{"compound": "CaCu3Ga2Nb2O12", "space_group": "Pn-3", "method": "r2SCAN+U", "electron occupation of the 3d subshell per copper atom": 9.2, "band center ε_3d − E_VBM of occupied Cu states [eV]": -3.29, "electron occupation of the 4s subshell per gallium atom": 0.5, "band center ε_4s − E_VBM of occupied Ga states [eV]": -6.32, "electron occupation of the 4p subshell per gallium atom": 0.7, "band center ε_4p − E_VBM of occupied Ga states [eV]": -4.35}